We ran r2SCAN+rVV10 on a surface Ru atom (bonded to 9 Ru, and to N of the adsorbate; 1.1 Å below the adsorbate-free surface's top heavy atom) beside intact adsorbed HNMe2 on Ru(0001) with one hcp-bound O atom per four top-layer Ru atoms (2×2 periodicity) (θ = 0.99 nm⁻²) and found that its shortest bond length Ru-Ru is 2.61 Å, its longest bond length Ru-Ru is 2.72 Å and its bond length Ru-N (to the adsorbate) is 2.29 Å.
We ran RPBE//rev-vdW-DF2 on HCOOH(a) → HCOO(a) + H(a) on the Rh(211) facet (remark: not checked against measurements) and found that its reaction energy (each species adsorbed separately) is -0.75 eV.
When Zn_Al in ordered Ga0.125Al0.875N in No. 8 (ordered compound, not a random alloy, Wyckoff site 2a, 4 × N at d_avg = 1.90 Å) is calculated with DFT-HSE06 (remark: not checked against measurements), the emission width at 300 K (electron capture at charge 0) is 0.51 eV.
When single Nb atom on freestanding pristine monolayer InSe (adsorption site, 64-atom periodic sheet) is calculated with r2SCAN+rVV10, the highest filled level relative to the vacuum (on the atom's side) is -5.25 eV and the lowest empty level relative to the vacuum (on the atom's side) is -4.55 eV.
We ran DFT-HSE06 on Zn_Si in Si2N2O (disilicon dinitride oxide) in No. 36 (charge 0, spin 1, about C1 symmetry, nucleus: Zn with 1 O at 1.82 Å and 3 N at 1.92 to 1.99 Å, part of the defect, 1.95 Å from the atom with the most spin) and found that its quadrupole coupling eQVzz/h of ⁶⁷Zn is 22.5 MHz, its field-gradient asymmetry η is 0.68, its net spin on the atom (in its Voronoi cell) is 0.035 electrons, its net s spin on the atom (in its PAW sphere) is -0.010 electrons, its net p spin on the atom (in its PAW sphere) is -0.013 electrons and its net d spin on the atom (in its PAW sphere) is 0.056 electrons.
We ran LAK on r2SCAN geometries on a Zn atom (bonded to 4 O; 2.82 Å from the defect) at interstitial H (charge +1; as a hydroxyl; nearest metals Ga at 2.4 Å, Zn at 2.4 Å, Zn at 2.5 Å, Zn at 2.8 Å and Ga at 2.9 Å) in non-crystalline InGaZnO4 (remark: such values missed their lab check; a learned potential made the glass) and found that its quadrupole coupling C_Q of ⁶⁷Zn is 24.2 MHz.
When the dissociative (e,2e) reaction of gas-phase TaH2Cl3 leading to neutral TaHCl3 and the H⁺ ion is calculated with r2SCAN-D4//ωB97X-D3(BJ) (remark: not checked against measurements), the thermochemical threshold energy at 0 K is 16.21 eV.
We ran TASK on an N vacancy near the interface of Al2O3 on GaN(0001) (1.5 Å into the GaN from interface 1, the Ga face, (0001), of GaN against Al2O3) (remark: one site in one model; one charge is only metastable; the same calculation in HSE06 missed its lab check) and found that its transition level above valence band of GaN (-1/-2) is 3.80 eV, its transition level above valence band of GaN (-1/-3) is 3.80 eV and its transition level above valence band of GaN (-2/-3) is 3.79 eV.
We ran PBE0-D3(BJ)/SMD//B3LYP-D4 on the aqueous cleavage of the Si-O bond of Si(CH3)(OH)2-OSiH3 (a cluster model of a low-k organosilicate) by OH⁻ (3 further explicit waters, etchant at 1 mol/L, associative path) (remark: this method missed its lab check) and found that its Gibbs energy barrier at 25 °C (largest rise from the reactants or any minimum reached first) is 69.9 kJ/mol and its log10 of the Eyring rate per bond in s⁻¹ (25 °C, 1 mol/L of etchant) is 0.6.
We ran PBEsol on HSE06 geometries on the V_O–N_O center in α-aluminium oxide in No. 167 (charge 0, spin 1/2, about C1 symmetry, nucleus: Al with 5 O at 1.84 to 1.94 Å, 3.39 Å from the atom with the most spin) (remark: the isotropic part lacks core polarization) and found that its isotropic ²⁷Al hyperfine coupling a is 193 MHz and its axial ²⁷Al hyperfine coupling b (A∥ = a + 2b) is 13.7 MHz.
When the gas-phase reaction HfCl3(OH) → HfCl3 + OH is calculated with ωB97M-V//PBE0-D3(BJ) (remark: not checked against measurements), the bond dissociation enthalpy at 298 K is 554.0 kJ/mol, the Gibbs energy of reaction at 298 K and 1 bar is 511 kJ/mol, the Gibbs energy of reaction at 500 K and 1 bar is 483 kJ/mol and the Gibbs energy of reaction at 700 K and 1 bar is 456 kJ/mol.
We ran rev-vdW-DF2 on the (CH3)3CN adlayer on the Si-terminated (10-11) surface of hexagonal MoSi2 (surface cell area 1.07 nm²) and found that its work function (3.7 per nm²) is 3.47 eV and its mean Bader charge per adsorbate (3.7 per nm²) is -1.45 e.
We ran DFT-r2SCAN on wurtzite GaN alloyed with Sc at 50% of the cation sites ((0001) thin film, in-plane biaxial strain +3%, one Ga24Sc24N48 quasirandom supercell, homogeneous ferroelectric switching along the path through the planar h-BN-like configuration) and found that its spontaneous polarization (half the charge switched along c) is 75.6 μC/cm².
We ran DFT-r2SCAN on the H_i–B_Ge center in zinc-blende Si0.5Ge0.5 (an ordered alloy, charge 0, C3v symmetry, local vibrational mode: the 6th highest of 6, in a phonon gap) (remark: its lab check passed, but had no case like this) and found that its isotope shift of the harmonic wavenumber (¹⁰B in place of ¹¹B at the defect's B) is 1.2 cm-1 and its isotope shift of the harmonic wavenumber (³⁰Si in place of ²⁸Si at a Si 1.63 Å from the defect's H) is -3.9 cm-1.
When the electron-attachment-induced fragmentation of vapor-phase CHFBr2 into CFBr2⁻ and neutral H is calculated with PBE0-D3(BJ)//ωB97X-D3(BJ) (remark: not checked against measurements), the thermochemical threshold energy at 0 K is 1.75 eV.
We ran r2SCAN-D4/SMD//B3LYP-D4 on Si–Si bond breaking by F⁻ attack on Si(SiH3)F2-SiH3 in water (cluster model for Si) (with 3 extra explicit water molecules and 1 M etchant, via an associative route) (remark: this method missed its lab check; no saddle was found, so a constrained structure stands in for it) and found that its Gibbs energy of the second transition state relative to the separated reactants (Si-Si breaks, 25 °C) is 47.1 kJ/mol.
We ran HSE06 on r2SCAN geometries on an O atom (bonded to 2 In and 1 Ga; 3.30 Å from the defect) at interstitial H (charge -1; as H on metal; nearest metals In at 1.7 Å, Ga at 1.9 Å, Zn at 2.9 Å, Ga at 3.0 Å and Ga at 3.2 Å) in amorphous multicomponent oxide with In, Ga and Zn cations in a mole ratio of 3:1:2 (remark: such values missed their lab check; a learned potential made the glass; usually not the lowest form at this charge) and found that its quadrupole coupling C_Q of ¹⁷O is 5.93 MHz.
We ran LC-ωPBE-D3(BJ)/SMD//B3LYP-D4 with no outer waters on the aqueous conversion of [Pb(NH2OH)(OH)(H2O)4]⁺ (distorted pentagonal pyramidal, singlet, ligand bound by 1 amine N, protonated at O on N) to [Pb(NH2OH)(OH)(H2O)]⁺ (trigonal pyramidal, singlet, ligand bound by 1 amine N, protonated at O on N) (balanced by liquid water; ligand, in any protonation state: hydroxylamine) (remark: not checked against measurements) and found that its standard Gibbs energy change at 25 °C is -33.9 kJ/mol.
When an isolated pair of neutral Mg and Se atoms (lowest electronic state found, relative to the separate atoms) is calculated with scalar-relativistic PBE0 (remark: not checked against measurements), the interaction energy (1.1 Å apart) is 45.56 eV, the interaction energy (1.2 Å apart) is 31.07 eV, the interaction energy (1.3 Å apart) is 21.10 eV, the interaction energy (1.4 Å apart) is 13.95 eV, the interaction energy (1.5 Å apart) is 8.752 eV and the interaction energy (1.6 Å apart) is 5.008 eV.
We ran PBE0-D3(BJ) on the gas-phase reaction TiMe4 + NH3 → TiMe3(NH2) + CH4 (remark: not checked against measurements) and found that its reaction enthalpy at 298 K is -108.2 kJ/mol and its reaction entropy at 298 K and 1 bar is 21 J/(mol K).
We ran rev-vdW-DF2 with spin-orbit coupling on a 4-layer stack of InSe in AbbA BccB AbbA BaaB stacking (sites lettered from the bottom, anions in capitals) (remark: not checked against measurements) and found that its mean electrostatic potential at layer 2's atoms minus layer 1's (from the bottom) is 9.6 mV, its mean electrostatic potential at layer 3's atoms minus layer 2's (from the bottom) is 9.1 mV and its mean electrostatic potential at layer 4's atoms minus layer 3's (from the bottom) is -22.5 mV.
We ran CCSD(T)//ωB97X-D3(BJ) on the gas-phase ion-pair process e⁻ + CH3CHFCH3 → CH3CHF⁺ + CH3⁻ + e⁻ (parent molecule: 2-fluoropropane) (remark: not checked against measurements) and found that its thermochemical threshold energy at 0 K is 11.73 eV.
When the aqueous conversion of [Ti(C6H8N3O2)(OH)3] (distorted octahedral, singlet, ligand bound by 1 amine N, 1 carboxyl O and 1 ring N, protonated at ring N) to [Ti(C6H8N3O2)(OH)3(H2O)] (octahedral, singlet, ligand bound by 1 amine N and 1 carboxyl O, protonated at ring N) (balanced by liquid water; ligand, in any protonation state: L-histidinate) is calculated with r2SCAN-D4/SMD//B3LYP-D4 with no outer waters (remark: not checked against measurements), the standard Gibbs energy change at 25 °C is 16.3 kJ/mol.
We ran dielectric-dependent range-separated hybrid r2SCAN on free-standing 2H-WTe2 monolayer with an adsorbed O atom and found that its most stable charge with Fermi level in mid gap is 0.00 e, its highest stable charge is 0.00 e and its lowest stable charge is -1 e.